Calculations on the (100) surface of Nb6WPt (space group I4/mmm) (11.4 Å film) with HSE06 hybrid DFT yield a calculated band gap of 0.00 eV.
Calculations on Y$_{8}$CN$_{3}$ (space group #166) with MVS yield an electronic density of states near the Fermi level (within about 0.4 eV) of 0.563 states/eV per atom.
With PET-MAD-S 1.6+D3(BJ) (machine-learned potential), we obtain for Al$_{2}$Os(001) surface (space group #139) (4.1 Å slab) a surface energy σ of 2.18 J/m^2.
Calculations on InAg$_{3}$ (space group #12) with DFT-LDA yield an electronic density of states near the Fermi level (within about 0.4 eV) of 0.309 states/eV per atom.
With PBEsol+DMFT, we obtain for Co$_{9}$Ir (space group #187) a max. long-lived d moment (PM state) of 0.728 μB and an instantaneous d-shell moment (maximum over sites) of 1.615 μB.
With HSEsol, we obtain for a neutral missing In atom in a sheet of InSiTe$_{3}$ (calculated in a cell of 30 atoms) (remark: doubtful: the run may have ended in a false, metastable or unconverged electronic or spin state) a valence band maximum below the vacuum level of 5.83 eV.
Calculations on Mn substituting for Ti in SnTiK$_{2}$O$_{6}$ (space group #99) (sublattice concentration 1/4) with DFT (PBEsol) (remark: doubtful: the cell isn't fully relaxed) yield an electronic density of states near the Fermi level (within about 0.4 eV) of 0.614 states/eV per atom, an electron spin polarization in an energy window around E$_{F}$ of -21.80 %, a total magnetic moment per cell of 1.39 μB and a largest on-site spin moment of 0.195 μB.
With r2SCAN meta-GGA, we obtain for Au substituting for Pt (site 2 of 3) in Pt$_{5}$MoV$_{4}$ (space group #123) (10% Au doping) an electronic density of states near the Fermi level (within about 0.4 eV) of 0.760 states/eV per atom.